Simulation summary

PtCuAgSb (F-43m)
functional: vdW-DF3-opt2
electronic density of states near the Fermi level (within about 0.2 eV): 0.274 states/eV per atom
Fermi-surface average of vF: 7.468 10⁵ m/s

BaMgZnAl (F-43m), at 1.5 gigapascals
functional: HISS+SOC
electronic density of states near the Fermi level (within about 0.2 eV): 0.404 states/eV per atom
Fermi-surface average of vF: 7.972 10⁵ m/s

HfNb3C4 (Cmmm)
functional: r²SCAN+D3(BJ)
electronic density of states near the Fermi level (within about 0.2 eV): 0.336 states/eV per atom

Zr3MoC2N2 (P-6m2)
functional: r²SCAN
electronic density of states near the Fermi level (within about 0.2 eV): 0.220 states/eV per atom

ZrAl2Mn3 (P4/mmm)
functional: r²SCAN+rVV10
electronic density of states near the Fermi level (within about 0.2 eV): 0.610 states/eV per atom
spin polarisation near the Fermi level: -31.28 %
largest local magnetic moment (spin contribution): 3.570 μB

IrRh3 (I4/mmm)
functional: optPBE-vdW
electronic density of states near the Fermi level (within about 0.2 eV): 1.271 states/eV per atom
Fermi-surface average of vF: 4.737 10⁵ m/s

NiCuTe (F-43m)
functional: r²SCAN
electronic density of states near the Fermi level (within about 0.2 eV): 0.511 states/eV per atom
Fermi-surface average of vF: 6.097 10⁵ m/s

MoPd4 (R-3m), biaxially strained by +1.5% in the (0001) plane
functional: rSCAN
electronic density of states near the Fermi level (within about 0.2 eV): 1.285 states/eV per atom

gray As (R-3m)
functional: r²SCAN+rVV10
electronic density of states near the Fermi level (within about 0.2 eV): 0.069 states/eV per atom

Hf2AuB2 (Cmmm)
functional: MS0
electronic density of states near the Fermi level (within about 0.2 eV): 0.386 states/eV per atom

CoMnO3 (R-3)
functional: PBEsol
electronic density of states near the Fermi level (within about 0.2 eV): 0.578 states/eV per atom
largest local magnetic moment (spin contribution): 2.347 μB

MgY2Co2 (Immm), at 1.5 gigapascals
functional: HSE06
electronic density of states near the Fermi level (within about 0.2 eV): 0.352 states/eV per atom

Ba3In2Zn (P4/mmm), on the lattice of Ba3Mg2Zn
functional: PBEsol
electronic density of states near the Fermi level (within about 0.2 eV): 0.849 states/eV per atom
isotropically averaged Drude plasma energy: 3.837 eV
intraband plasma frequency ωp (E ∥ ab): 3.920 eV
free-carrier plasma energy in the c direction: 3.667 eV
orientation-averaged ρλ product: 17.74 10⁻¹⁶ Ω m²
bulk resistivity × MFP, basal plane: 16.40 10⁻¹⁶ Ω m²

YHfZr2N (P4/mmm)
functional: PBEsol
electronic density of states near the Fermi level (within about 0.2 eV): 0.971 states/eV per atom
GH: 61.35 GPa
Young's modulus (Voigt–Reuss–Hill average): 157.9 GPa
C11: 175.2 GPa
C12: 91.55 GPa
C13: 94.42 GPa

LaFe2Si2 (I4/mmm)
functional: TM
electronic density of states near the Fermi level (within about 0.2 eV): 0.672 states/eV per atom

CsCl-type cobalt monosilicide, -0.5% strain applied along the [001] axis
functional: HSE12s
electronic density of states near the Fermi level (within about 0.2 eV): 0.116 states/eV per atom
spin polarisation near the Fermi level: 37.15 %
largest local magnetic moment (spin contribution): 1.193 μB
energy relative to the unstrained structure: 0.104 meV atom⁻¹
uniaxial normal stress (compression negative): -0.852 GPa